When polar o-HfO2 (Pca21) with 12.5% La on the cation sublattice, 3.12% compensating vacancies on the O sublattice and sequential dopant filling of neighboring cation planes normal to the a axis (homogeneous switching, Pca2_1 → Pbcm → Pca2_1 with O crossing the cation planes, stress-free Hf28La4O62 cell) is calculated with r2SCAN+rVV10 (remark: not checked against measurements; includes an atom's hop to another site), the ferroelectric switching barrier is 173.8 meV per formula unit, the relative energy of the reversed state (initial state = 0, dopants not redistributed) is 0.0 meV per formula unit and the P_s = ΔP/2 along the c axis is 62.1 μC cm⁻².
We ran binary-encounter-Bethe (BEB) theory on Hartree-Fock orbitals with an ωB97M-V threshold on gaseous BFI (name: fluoroiodoboron) (remark: this method missed its lab check) and found that its peak electron-impact total ionization cross section (TICS) is 7.62 Å².
We ran RPBE ΔSCF on r2SCAN+rVV10 geometries on a Cl atom (bonded to 3 Ru of the surface) of the adsorbed product of the step TaCl5 → TaCl4* + Cl* on Ru(0001) (clean surface) (adsorbate coverage of 0.99 per nm²) (remark: not checked against measurements; the product may have lower forms) and found that its ΔE_B(Cl 2p3/2) + Φ(adsorbate-free surface), relative to the average over 5 Cl bonded to Ta in gaseous TaCl5 is -2.09 eV.
When Ba/Ta co-substituted HfO2 (monoclinic, P21/c) with cation fractions of 3.12% and 6.25%, respectively (0 GPa, Hf29Ta2BaO64 quasirandom supercell, single configuration) is calculated with DFT-LDA, the mean static relative permittivity at constant strain is 18.6, the lowest principal low-frequency permittivity at constant strain, electronic plus ionic is 14.9, the intermediate principal static dielectric constant at constant strain is 19.5 and the maximum principal static dielectric constant, strain-clamped is 21.3.
When hexafluorobutadiene adsorbed on bare GaAs(110) (associative (non-dissociative) adsorption at 0.74 nm⁻²) is calculated with r2SCAN+rVV10 (remark: this method missed its lab check), the adsorption energy E_ads (negative = exothermic) is -1.14 eV.
When the hydrogen-beryllium pair (H(i)–Be(B)) in c-boron nitride (charge 0, Cs symmetry, local vibrational mode: the 2nd highest of 2, a bend or wag of H across its bond to N) is calculated with r²SCAN, the fractional contribution of the defect's hydrogen atom to the kinetic energy of the mode is 0.85, the fractional contribution of the defect's beryllium atom to the kinetic energy of the mode is 0.08, the mode kinetic energy fraction on N at 1.02 Å from the defect's H is 0.06 and the vibration angle of the defect's H atom from a ⟨100⟩ direction is 13 °.
We ran r²SCAN on an O atom (bonded to 1 In and 2 Ga; 3.81 Å from the defect) at interstitial H (charge +1; as a hydroxyl; nearest metals Ga at 2.5 Å, Ga at 2.5 Å, Zn at 2.6 Å, In at 2.7 Å and In at 2.7 Å) in a-In–Ga–Zn–O with cation ratio In:Ga:Zn = 2:1:2 (remark: not checked against measurements; a learned potential made the glass; includes a lasting rearrangement of the glass; without the cell's charged background, about 0.2 eV higher per unit of positive charge; with the core hole its sign may differ) and found that its initial-state ΔBE(O 1s) vs. the O mean in the defect-free film is 0.13 eV and its O 1s binding energy shift in the initial-state approximation, relative to the same atom without the defect is -0.29 eV.
When the lithium-zinc pair (Li(i)–Zn(Si)) in silicon (charge 0, spin 1/2, about C1 symmetry, nucleus: Zn with 4 Si at 2.31 to 2.50 Å and 1 Li at 2.38 Å, part of the defect, 2.5 Å from the atom with the most spin) is calculated with PBEsol on HSE06 geometries (remark: probably depends on the cell's size; the isotropic part lacks core polarization), the isotropic hyperfine coupling constant of ⁶⁷Zn is -2.11 MHz and the ⁶⁷Zn anisotropic hyperfine constant b (A∥ = a + 2b) is 4.71 MHz.
We ran r2SCAN with semicore states on a Ga atom (bonded to 4 O at 1.82 to 1.95 Å) in amorphous Ga-Zn-O with Ga:Zn = 5:1 (defect-free quenched configuration #3) (remark: such values missed their lab check; a learned potential made the glass) and found that its ⁷¹Ga NMR quadrupolar coupling parameter C_Q is 25.6 MHz.
When the transition state in the aqueous cleavage of the Si-O bond of Si(C(CH3)3)(CH3)2-OSiH3 (a cluster model of a silylated oxide or low-k film) by H3PO4 (3 further explicit waters, etchant at 1 mol/L, direct path with no adduct; at this point: Si-O forms, Si-O breaks and 3 H transfers) is calculated with ωB97M-V/SMD//B3LYP-D4, the Si–O(leaving group) Wiberg bond index is 0.46, the IAO charge on the central Si atom is 1.46 e, the IAO charge q(O) of the leaving atom is -0.85 e and the forming-bond Si–O Wiberg index is 0.17.
We ran harmonic transition-state theory on optB88-vdW//rev-vdW-DF2 on SiH3Cl* → SiH3* + Cl* on Br-precovered, Si-terminated TaSi2(10-12) (7.9 Br/nm²) (supercell area of 1.53 nm²) (remark: the same calculation in rev-vdW-DF2 missed its lab check on clean surfaces' barriers; the surface itself rearranges; an adsorbed state may be short-lived; the layer has a lower arrangement that the search missed; the layer rearranges into a higher form than its reference, and a lower one may exist; may include a further rebuilding of the surface) and found that its lg(k_fwd/s⁻¹) at 200 °C is -12.1, its lg(k_fwd/s⁻¹) at 300 °C is -8.3 and its lg(k_fwd/s⁻¹) at 400 °C is -5.7.
When a surface O atom (bonded to 2 Al, and to Ti of the adsorbate; 0.2 Å above the adsorbate-free surface's top heavy atom) beside intact adsorbed TiCl4 on bare amorphous Al2O3 (coverage 0.90 per nm²) is calculated with r2SCAN ΔSCF on r2SCAN+rVV10 geometries (remark: its lab check passed, but had no case like this; one small patch, and a learned potential made the glass; at best metastable, as a reacted form is lower), the O 1s core ionization energy (relative to the vacuum level of the surface with no adsorbate, calibrated using one experimental peak) is 536.81 eV, the XPS chemical shift of O 1s from the substrate component is -0.06 eV, the initial-state contribution to the substrate-referenced oxygen 1s binding-energy shift is 0.56 eV and the final-state contribution to the O 1s core-level shift relative to the substrate peak is -0.62 eV.
We ran DD-PBE0 on HSE06 geometries on a germanium-vacancy complex (VC–GeC) in diamond (carbon) (charge +1, spin 1/2, about C2h symmetry, nucleus: C with 4 C at 1.53 to 1.54 Å, 4.46 Å from the atom with the most spin, mean of 4 alike) and found that its isotropic ¹³C hyperfine coupling constant is 3.06 MHz, its dipolar ¹³C hyperfine coupling constant T (A∥ = a_iso + 2T) is 0.75 MHz and its net spin within the atom's Voronoi cell is 0.005 electrons.
When vacancy-assisted zinc migration in cubic hafnium carbide in Fm-3m (at a C lattice site with a paired C vacancy, rich limits bounded by the pure elements or by spontaneously forming vacancies, no competing compounds included) is calculated with optB86b-vdW on r2SCAN geometries (remark: the same calculation in r2SCAN missed its lab check; diffusion in real samples may be far faster), the Q with thermal equilibrium vacancies (Hf-rich limit) is 3.63 eV and the Q with thermal equilibrium vacancies (C-rich limit) is 5.04 eV.
We ran r²SCAN on Mo migration by the interstitial mechanism in wurtzite GaN in P63mc (path: the lowest for long-range travel within one plane, charge +3) (remark: a change of spin could lower the barrier; not checked against measurements) and found that its activation barrier for hopping is 1.82 eV and its volume of migration, defined as +∂E_m/∂p is 3.6 Å^3.
When the vacancy-boron pair (VN–BAl) in aluminum nitride (spin state with total moment 1 μB for defect charge +2 and 0 μB for defect charge +1) is calculated with DD-r2SCAN (remark: such values missed their lab check), the PL FWHM (0 K, electron capture, initial charge +2) is 0.57 eV and the emission FWHM at 0 K for hole capture in charge state +1 is 0.57 eV.